Calculated properties

formula  case  method  remark  result
bare copper(111)  reaction Ta(NMe2)5 → Ta(NMe2)4* + NMe2* (Ta(NMe2)5 = pentakis(dimethylamido)tantalum) at a full inhibitor layer of aniline (bound by aniline → C6H6N* + ½ H2; 5.4 per nm²), 1.48 nm² supercell  rev-vdW-DF2//r²SCAN+rVV10  not checked against measurements; a product has no bond to the surface, and might desorb; a surface atom is drawn up, over an unknown barrier  reaction energy (from the separated reactants to the adsorbed products) 1.76 eV
bare ruthenium(0001)  reaction Ru(acac)2(CO)2 → Ru(acac)2(CO)* + CO* (Ru(acac)2(CO)2 = bis(acetylacetonato)dicarbonylruthenium) at a full inhibitor layer of acetylacetone (enol) (bound by Hacac → C5H7O2* + ½ H2; 2.5 per nm²), less one molecule per cell,, 1.57 nm² supercell, gas pressure 10 Pa  transition-state theory on r²SCAN+rVV10  not checked against measurements; the product can fall back, so it assumes a further step that takes 1 s; with estimated vibrations  log10 of the net rate per site in s⁻¹, ignoring competing reactions (150 °C) -3.1; log10 of the net rate per site in s⁻¹, ignoring competing reactions (250 °C) -2.4; log10 of the net rate per site in s⁻¹, ignoring competing reactions (350 °C) -2.0
bare TiN(100)  reaction [C5H7N2]* + Mo(CO)6 → [C5H7N2]Mo(CO)5* + CO at a full inhibitor layer of 1,3-dimethylimidazol-2-ylidene (bound by IMe → C5H7N2* + ½ H2; 3.4 per nm²), 1.78 nm² cell  rev-vdW-DF2//r²SCAN+rVV10  not checked against measurements; from a constrained structure, not a true saddle  transition-state energy (relative to the separated reactants) 2.75 eV
amorphous HfO2 with 6.7 OH per nm²  reaction GaCl3 → GaCl2* + Cl* at a full inhibitor layer of aniline (bound by aniline + OH* → C6H6N* + H2O; 4.2 per nm²), 1.19 nm² cell  HSE06-D3(BJ)//r²SCAN+rVV10  not checked against measurements; from a constrained structure, not a true saddle; one patch of a glass that a learned potential made; the constraint may raise the top  transition-state energy (relative to the separated reactants) -0.19 eV; activation barrier (from the adsorbed state) 0.95 eV; shift of the transition-state energy by the inhibitor (inhibited less uninhibited surface, each at its best site) 1.63 eV
amorphous SiO2 with 4.1 OH per nm²  reaction [C7H5O2]* + HfCl4 → Cl* + [C7H5O2]HfCl3 at a full inhibitor layer of benzoic acid (bound by PhCOOH + OH* → C7H5O2* + H2O; 3.4 per nm²), 1.45 nm² cell  ωB97M-V//r²SCAN+rVV10  not checked against measurements; an unconfirmed saddle; one patch of a glass that a learned potential made; the slab has a lower form  transition-state energy (relative to the separated reactants) 0.19 eV; activation barrier (from the adsorbed state) 1.31 eV
W(110)-(2×1)-O (0.5 ML, threefold hollow sites)  reaction MoCl5 → MoCl4* + Cl* at a full inhibitor layer of aniline (bound by aniline → C6H6N* + ½ H2; 3.5 per nm²), less one molecule per cell,, 1.70 nm² supercell  rev-vdW-DF2//r²SCAN+rVV10  not checked against measurements; an unconfirmed saddle; its electronic state is in doubt  transition-state energy (relative to the separated reactants) -1.53 eV; activation barrier (from the adsorbed state) 0.39 eV
bare molybdenum(110)  reaction Mo(CO)6 → Mo(CO)6* (between the inhibitors) at a full inhibitor layer of trimethylamine (bound by NMe3 → C3H8N* + ½ H2; 3.3 per nm²), 1.54 nm² supercell, gas pressure 10 Pa  transition-state theory on rev-vdW-DF2//r²SCAN+rVV10  not checked against measurements; from a constrained structure, not a true saddle; the top may be a constrained point on the way into the layer; the top may be too high; with estimated vibrations  log10 of the rate constant of the reaction from the adsorbed state in s⁻¹ (250 °C) 7.2